Within DFT-PBEsol, trigonal Cu₂HfP₂(101̄1) surface in P3̄m1 (8.6 Å film) is found to have an electron work function of 5.27 eV. tetragonal HfCoNiSi₂(1 0 0) surface in I4̄m2 (7.5 Å film) was studied in WC, where its electron work function equals 4.52 eV. Within DFT-PBEsol, tetragonal CdIn(1 1 0) surface in P4/nmm (6.7 Å film) is found to have an electron work function of 4.17 eV. trigonal CoAgAs₂(112̄0) surface in P3̄m1 (7.6 Å film) was studied in DFT (LDA), where its electron work function equals 4.99 eV. Within DFT (LDA), monoclinic CoV₂Se₄(0 1 0) surface in C2/m (8.3 Å film) is found to have an electron work function of 5.04 eV. Within r²SCAN+rVV10, orthorhombic FeCoB(1 1 0) surface in Fmmm (7.1 Å film) is found to have an electron work function of 4.34 eV. The (100) surface of CuSe2 in Pnnm (10.0 Å film) was studied in DFT-PBEsol, where its electron work function equals 4.98 eV. Within DFT (LDA), tetragonal Zr₃Si₂(1 0 0) surface in P4/mbm (7.1 Å film) is found to have an electron work function of 3.80 eV. The (10-10) surface of LiC6 in P6/mmm (11.2 Å film) was studied in DFT-r2SCAN, where its electron work function equals 5.67 eV. The Sb(Ge) defect in a sheet of germanium(II) sulfide (25% Sb) was studied in rSCAN (remark: doubtful), where its electron work function equals 4.13 eV. Within DFT-PBE, rutile-type tungsten(IV) oxide(0 0 1) surface (5.3 Å film) is found to have an electron work function of 3.78 eV. Experimentally, WO2 (P21/c) has a work function of 4.95 eV. Within DFT-PBE, tetragonal SrCa(1 1 0) surface in P4/mmm (11.5 Å film) is found to have an electron work function of 2.53 eV. tetragonal ditantalum silicide(1 0 1) surface in I4/mcm (7.8 Å film) was studied in DFT-PBEsol, where its electron work function equals 4.12 eV. Within DFT (LDA), a nanosheet of Ta₃BrCl₇ (remark: doubtful) is found to have an electron work function of 4.21 eV. Within DFT-PBE, orthorhombic CoNiGeSi(1 1 0) surface in Pmm2 (8.9 Å film) is found to have an electron work function of 4.74 eV. Within revPBE, tetragonal B₂Te₅(1 0 0) surface in I4/m (3.8 Å film) (remark: doubtful: the cell's symmetry or starting geometry may have kept it from a lower structure) is found to have an electron work function of 5.11 eV.